1. GaTe, sheet, +3% biaxial strain in its plane: SevenNet-l3i5+D3(BJ) (machine-learned potential) total energy per atom referenced to zero strain 13.08 meV per atom, avg. in-plane σ$_{2D}$ (tension > 0) 1.859 N/m
2. rutile IrO$_2$, -3% biaxial strain in the (001) plane: PET-OMAD-S (machine-learned potential) total energy per atom referenced to zero strain 30.33 meV per atom, average in-plane stress (σ$_{xx}$ + σ$_{yy}$)/2 (tensile > 0) -16.18 GPa
3. HfZr$_2$NbO$_8$ [Pmm2, #25], +2% biaxial strain in the (001) plane, other dimensions held: MACE-MPA-0 (machine-learned potential) total energy per atom referenced to zero strain 15.82 meV per atom, average in-plane stress (σ$_{xx}$ + σ$_{yy}$)/2 (tensile > 0) 10.60 GPa
4. Zr$_2$NCl [P$\bar{6}$m2, #187], +1.2% biaxial strain in the (0001) plane: PET-OMat-S (machine-learned potential) total energy per atom referenced to zero strain 3.730 meV per atom, average in-plane stress (σ$_{xx}$ + σ$_{yy}$)/2 (tensile > 0) 3.182 GPa
5. IrRhCo$_8$ [P3m1, #156], -0.75% biaxial strain in the (0001) plane: MACE-MPA-0 (machine-learned potential) total energy per atom referenced to zero strain 2.079 meV per atom, average in-plane stress (σ$_{xx}$ + σ$_{yy}$)/2 (tensile > 0) -3.811 GPa
6. CdInAlO$_4$ [R3m, #160], +2% uniaxial strain along [0001]: PBE total energy per atom referenced to zero strain 2.781 meV per atom, uniaxial tensile stress (negative in compression) 3.653 GPa
7. BaSrHfTiO6 [P4/nmm], -1.5% biaxial strain in the (001) plane: PBE total energy per atom referenced to zero strain 6.923 meV per atom, average in-plane stress (σ$_{xx}$ + σ$_{yy}$)/2 (tensile > 0) -5.595 GPa
8. SrC$_2$-I, -1.5% uniaxial strain along [110]: PBEsol+D4 total energy per atom referenced to zero strain 1.390 meV per atom, uniaxial tensile stress (negative in compression) -1.688 GPa
9. HfVO4 [Cmmm], -1% uniaxial strain along [001]: PET-OMat-S (machine-learned potential) total energy per atom referenced to zero strain 1.148 meV per atom, uniaxial tensile stress (negative in compression) -3.202 GPa
10. ordered Mg$_{0.25}$Zn$_{0.75}$O [Cm, #8], +4.5% biaxial strain in the (001) plane, other dimensions held: CHGNet 0.3.0+D3(BJ) (machine-learned potential) total energy per atom referenced to zero strain 37.23 meV per atom, average in-plane stress (σ$_{xx}$ + σ$_{yy}$)/2 (tensile > 0) 10.42 GPa
11. thiospinel Co$_3$S$_4$, +1% biaxial strain in the (001) plane: PET-MAD-S 1.6 (machine-learned potential) total energy per atom referenced to zero strain 2.147 meV per atom, average in-plane stress (σ$_{xx}$ + σ$_{yy}$)/2 (tensile > 0) 2.384 GPa
12. PbSi3C3Sn [P3m1], +0.8% biaxial strain in the (0001) plane: r2SCAN+rVV10 total energy per atom referenced to zero strain 2.390 meV per atom, average in-plane stress (σ$_{xx}$ + σ$_{yy}$)/2 (tensile > 0) 3.215 GPa
13. Ta [Im$\bar{3}$m, #229], +0.8% uniaxial strain along [110]: SevenNet-l3i5 (machine-learned potential) total energy per atom referenced to zero strain 0.191 meV per atom, uniaxial tensile stress (negative in compression) 0.405 GPa
14. SbSI [Pnma, #62], +2.25% uniaxial strain along [001]: PET-OMAD-S+D3(BJ) (machine-learned potential) total energy per atom referenced to zero strain 1.165 meV per atom, uniaxial tensile stress (negative in compression) 0.617 GPa
15. GeSe, ultrathin sheet, +2% biaxial strain in its plane: LDA total energy per atom referenced to zero strain 6.956 meV per atom, avg. in-plane σ$_{2D}$ (tension > 0) 1.355 N/m
16. Ta6CAsN4 [Pm], +3% uniaxial strain along [100]: MACE-MPA-0 (machine-learned potential) total energy per atom referenced to zero strain 3.583 meV per atom, uniaxial tensile stress (negative in compression) 2.905 GPa
17. ZnSiS$_3$ [Cc, #9], -1.5% uniaxial strain along [001]: SevenNet-l3i5 (machine-learned potential) total energy per atom referenced to zero strain 0.946 meV per atom, uniaxial tensile stress (negative in compression) -0.918 GPa
18. ordered Ge$_{0.25}$Si$_{0.75}$ [R3m, #160], -1% biaxial strain in the (0001) plane: r2SCAN total energy per atom referenced to zero strain 2.911 meV per atom, average in-plane stress (σ$_{xx}$ + σ$_{yy}$)/2 (tensile > 0) -2.287 GPa
19. Si$_{11}$C [Pm, #6], +1% biaxial strain in the (001) plane: MACE-MPA-0 (machine-learned potential) total energy per atom referenced to zero strain 2.073 meV per atom, average in-plane stress (σ$_{xx}$ + σ$_{yy}$)/2 (tensile > 0) 1.748 GPa
20. ordered Ga$_{0.5}$Al$_{0.5}$N [P3m1, #156], +1% biaxial strain in the (0001) plane: PET-OMat-S (machine-learned potential) total energy per atom referenced to zero strain 2.926 meV per atom, average in-plane stress (σ$_{xx}$ + σ$_{yy}$)/2 (tensile > 0) 4.106 GPa
21. Hf3ZrN4 [Cmmm], -1% biaxial strain in the (001) plane: SevenNet-0 (machine-learned potential) total energy per atom referenced to zero strain 2.778 meV per atom, average in-plane stress (σ$_{xx}$ + σ$_{yy}$)/2 (tensile > 0) -3.786 GPa
22. TaW4Mo3 [Cmmm], +2% uniaxial strain along [010], other dimensions held: EAM (force field) total energy per atom referenced to zero strain 8.883 meV per atom, uniaxial tensile stress (negative in compression) 8.711 GPa
23. ZrS$_2$, ultrathin sheet, +4.8% uniaxial strain in its plane, at right angles to a shortest lattice vector: PBEsol total energy per atom referenced to zero strain 19.29 meV per atom, σ$_{2D}$ (uniaxial, tensile positive) 3.335 N/m
24. MgZnO2 [Cm], -3% biaxial strain in the (001) plane, other dimensions held: rigid-ion Morse (force field) total energy per atom referenced to zero strain 22.90 meV per atom, average in-plane stress (σ$_{xx}$ + σ$_{yy}$)/2 (tensile > 0) -11.06 GPa